DFT results

With optB88-vdW//rev-vdW-DF2, we obtain for CH3CH(CH3)CH3 on the Al/Ru-terminated (110) surface of RuAl (remark: the same calculation in rev-vdW-DF2 missed its lab check) an energy of adsorption (negative = exothermic) of -0.65 eV and an E_f (vs. CH4(g), H2(g)) of 1.25 eV.
With optB88-vdW//rev-vdW-DF2, we obtain for Ru(acac)3 adsorbed on Ru(0001) precovered with 5.0 CH3 per nm² (1.59 nm² cell, acac: acetylacetonate) (remark: the same calculation in rev-vdW-DF2 missed its lab check on clean surfaces) an energy of adsorption (negative = exothermic) of -1.60 eV and a ΔE_ads relative to the clean surface (positive = weaker adsorption) of 1.47 eV.
Calculations on Co(acac)2 adsorbed on Al/Co-terminated CoAl(110) (acac: acetylacetonate) with rev-vdW-DF2 (remark: this method missed its lab check; the program warned about an electronic state) yield an energy of adsorption (negative = exothermic) of -3.23 eV.
With r²SCAN+rVV10//rev-vdW-DF2, we obtain for Si2H6 on the Si-terminated CoSi2(111) surface bearing 0.7 1,4-diisopropyl-1,4-diazabutadiene ligands per nm² (1.49 nm² cell, iPr-dad: 1,4-diisopropyl-1,4-diazabutadiene) (remark: the same calculation in rev-vdW-DF2 missed its lab check on clean surfaces) an energy of adsorption (negative = exothermic) of -0.44 eV.
Calculations on EtCpH adsorbed on Rh(100) (EtCpH: 1-ethylcyclopentadiene) with r²SCAN+rVV10//rev-vdW-DF2 (remark: the same calculation in rev-vdW-DF2 missed its lab check) yield an energy of adsorption (negative = exothermic) of -3.09 eV and an E_f (vs. CH4(g), H2(g)) of 4.93 eV.
With RPBE//rev-vdW-DF2, we obtain for the aluminum acetylacetonate species Al(acac)(CH3)2 on Mo(111) (acac: acetylacetonate) (remark: the same calculation in rev-vdW-DF2 missed its lab check) an energy of adsorption (negative = exothermic) of -1.15 eV.
Calculations on F adatom on Al/Rh-terminated RhAl(110) pre-dosed with Al(CH3) at 5.9 nm⁻² (cell cross-section 1.01 nm^2) with optB88-vdW//rev-vdW-DF2 (remark: the same calculation in rev-vdW-DF2 missed its lab check on clean surfaces; the surface itself rearranges) yield an energy of adsorption (negative = exothermic) of -5.28 eV and a ΔE_ads relative to the clean surface (positive = weaker adsorption) of -0.52 eV.
Calculations on trisilylamine adsorbed on aminated monoclinic HfO2(001), with 3.8 bridging NH2 and 3.8 bridging OH per nm² (molecularly adsorbed at 0.95 per nm²) with RPBE-D3//r²SCAN+rVV10 (remark: not checked against measurements; the surface is metastable, as it has a lower form) yield an adsorption energy, defined as E(adsorbate/surface) − E(surface) − E(free adsorbate) of -0.41 eV.
Calculations on H2 adsorbed on Si-terminated NiSi2(111) with 15.6 × 10¹⁴ atoms/cm² of predeposited Si (cell cross-section 1.15 nm^2) with r²SCAN+rVV10//rev-vdW-DF2 (remark: the same calculation in rev-vdW-DF2 missed its lab check on clean surfaces) yield an energy of adsorption (negative = exothermic) of -0.03 eV and a ΔE_ads relative to the clean surface (positive = weaker adsorption) of 0.01 eV.
With RPBE//rev-vdW-DF2, we obtain for Al(N(CH3)2)3 adsorbed on Al/Cu-terminated η2-CuAl(001) (axes b < c < a) (remark: the same calculation in rev-vdW-DF2 missed its lab check) an energy of adsorption (negative = exothermic) of -1.33 eV and a formation energy taking Al(s), CH4(g), NH3(g) and H2(g) as the reference states of 5.12 eV.
With ωB97M-V//r²SCAN+rVV10, we obtain for acetylacetone (enol) adsorbed on GaN(0001), with three F for every four top Ga atoms (molecularly adsorbed at 0.95 per nm²) (remark: not checked against measurements; the slab has an unscreened polarization field; a bond of the surface opens) an adsorption energy, defined as E(adsorbate/surface) − E(surface) − E(free adsorbate) of -2.85 eV.
With optB88-vdW//rev-vdW-DF2, we obtain for SiH4 adsorbed on Ru/Si-terminated CsCl-type RuSi(110) precovered with 14.4 Si per nm² (0.97 nm² cell) (remark: the same calculation in rev-vdW-DF2 missed its lab check on clean surfaces) an energy of adsorption (negative = exothermic) of -0.27 eV.